NaBe2(BO3)F2 (NBBF) [R-3c, #167] by r2SCAN+rVV10 → static dielectric constant ε0 12
La2GeF2 [P-3m1, #164] by DFT (r2SCAN) → static dielectric constant ε0 30
In2O2(C4O4) [C2/m, #12] by r2SCAN+rVV10 → static dielectric constant ε0 10
La5Sc3O12 [P-1, #2] by DFT (r2SCAN) → static dielectric constant ε0 45
double perovskite Sr2ScTaO6 [P21/c, #14] by DFT (r2SCAN) → static dielectric constant ε0 33
AgC2N3 [Cmcm] by r2SCAN+rVV10 → static dielectric constant ε0 7
Na2TaSbO6 [P21/c, #14] by DFT (r2SCAN) → static dielectric constant ε0 44
elpasolite Cs2KInF6 [Fm-3m, #225] by DFT (r2SCAN) → static dielectric constant ε0 8
BaHAsO3 [P21/m, #11] by DFT (r2SCAN) → static dielectric constant ε0 12
CsPb3LaTe5 [R3m, #160] by r2SCAN+rVV10 → static dielectric constant ε0 22
ScOI [Pmmn] by r2SCAN+D4 → static dielectric constant ε0 9
Rb2LiYF6 [Fm-3m, #225] by DFT (r2SCAN) → static dielectric constant ε0 8